r2SCAN+rVV10 run on NiGaSbS4 (P-42m) finished: magnetic moment per atom = 0.0 μ_B/atom